Computed values

formula  theory  shortest adsorbate-to-substrate C–Al bond distance [Å]  longest C-C bond length in the adsorbate [Å]
cyclo[CCCHCHCHCH] adsorbed on Al-terminated Al3Ti(110)  rev-vdW-DF2  1.98  1.43